rMS-RPBEl gives a (100)-oriented surface of intermetallic AuCu5 [Cmmm, no. 65] (5.5 Å thick film) a WF of 4.50 eV.
r²SCAN+SOC gives a neutral Hf interstitial (Hf_i) in hafnium gallium antimonide (Hf5Ga2Sb) [Fmmm, no. 69] (supercell of 32 atoms) an electronic density of states near the Fermi level (within about 0.4 eV) of 0.787 states/eV per atom.
r2SCAN meta-GGA predicts that a neutral Sn monovacancy (V_Sn) (site 1 of 3) in intermetallic TiFe6Sn6 [P6/mmm, no. 191] (supercell of 39 atoms) (remark: not the ground state) has an electronic density of states near the Fermi level (within about 0.4 eV) of 0.528 states/eV per atom, a spin polarization around the Fermi energy of -22.73 %, a total spin moment ms of the cell of 47.03 μB and a largest local spin magnetic moment μ_spin of 2.740 μB.
r2SCAN meta-GGA predicts that Ag3Zn6Ga2BO12 [I222, no. 23] has an average distance between Ga and its 4 nearest neighbours of 1.851 angstrom.
rMS-RPBEl predicts that the (110) surface of YAlC [Cmcm] (6.5 Å film) has a WF of 2.76 eV.
r²SCAN+D3(BJ)-ATM predicts that a (10-10)-oriented surface of intermetallic Mg3RuRh2Sn3 [P-62m, no. 189] (19.5 Å thick film) has an E_surf of 1.52 J m-2.
PET-OMat-S (machine-learned potential) predicts that intermetallic Sc2Zr3Ni2 [C2/m, no. 12] has a softest optical mode frequency at q = 0 (negative if unstable) of 73.15 cm-1.
HSE06 hybrid DFT predicts that a (11-20)-oriented surface of ordered Sn0.2Ge0.8S0.4Se0.6 [R3m, no. 160] (7.8 Å thick film) (remark: doubtful: the cells may differ in a second way, such as a distortion that only some of them made, so their differences needn't come from the stated change) has a calculated minimum direct energy gap of 1.379 eV.
DFT (PBEsol) predicts that the (10-11) surface of ScCo6Ge4Si2 [P6/mmm] (7.4 Å film) has a WF of 4.95 eV.
HSEsol+SOC gives a (010)-oriented surface of intermetallic VMo4 [C2/m, no. 12] (6.6 Å thick film) a calculated VBM–CBM gap of 0.00 eV.
r²SCAN+rVV10+SOC predicts that As-site P (P_As) (next to 3 As, 2 Mo and 1 V) in vanadium molybdenum arsenide (VMoAs4) [Cm, no. 8] (substituted fraction x = 1/24) (remark: doubtful: it includes the strain energy of another functional's geometry) has a substitution energy of -0.31 eV.
DFT-LDA gives a (11-20)-oriented surface of Ti2InN MAX phase (4.6 Å thick film) (remark: doubtful: it includes the strain energy of another functional's geometry) an E_surf of 2.20 J m-2.
r2SCAN meta-GGA predicts that a neutral N monovacancy (V_N) in a sheet of CuC3NH4I (supercell of 40 atoms) has a WF of 4.61 eV.
Experimentally, SiO2 (alpha quartz, P3121) has a formation enthalpy of -910.94 kJ/mol. MS2 predicts that β-tridymite SiO2 [P63/mmc] has a ΔEf of -2.91 eV/atom.
PET-MAD-S 1.6 (machine-learned potential) predicts that Mg6Zr3Sc5 [Amm2] has a ΔEf of -0.02 eV/atom.
BEEF-vdW gives a film, in (100) orientation, of intermetallic MgPtIn (~14 Å thick, outermost In replaced by Al) an electronic density of states near the Fermi level (within about 0.2 eV) of 0.265 states/eV per atom.
r2SCAN meta-GGA gives Mo substituting for W in WZnAl2 [I-4m2] (1 in 9) an electronic density of states near the Fermi level (within about 0.4 eV) of 0.153 states/eV per atom.
rev-vdW-DF2 predicts that a neutral C interstitial (C_i) in niobium tungsten molybdenum carbide (NbW3Mo2C3) [P3m1, no. 156] (supercell of 36 atoms) has an electronic density of states near the Fermi level (within about 0.4 eV) of 0.462 states/eV per atom.
PET-MAD-S 1.6 (machine-learned potential) predicts that Cs2Rb2AgAu3S2Se2 [P1] has a bulk modulus B0 of 15 GPa.
r2SCAN meta-GGA gives a neutral Hf monovacancy (V_Hf) (site 1 of 2) in hafnium selenide (Hf2Se3) [P21/m, no. 11] (supercell of 30 atoms, under selenium-rich conditions) an E_form of -1.84 eV.
Experiment gives PuI3 (Cmcm) a formation enthalpy of -133 kcal/mol, or -1.44 eV/atom (298 K). SevenNet-0 (machine-learned potential) gives plutonium triiodide [Cmcm, no. 63] (remark: doubtful: it includes the strain energy of another functional's geometry) a ΔEf of -1.33 eV/atom.
r2SCAN meta-GGA gives a neutral Sn-on-Pb antisite (site 3 of 4) in Pb4Sn3S7 [Cm] (42-atom cell, from the pure elements) an E_form of 0.58 eV.
HSE06 hybrid DFT predicts that sodium zinc oxide (NaZn7O8) [Fmm2, no. 42] (small pair separation) has a calculated maximum gap around the Fermi energy of 2.719 eV and a calculated occupied-unoccupied gap of 0.000 eV.
v2-sregTM gives a (11-20)-oriented surface of ordered ScTe0.5Se0.5 [P-6m2, no. 187] (9.7 Å thick film) a WF of 3.41 eV.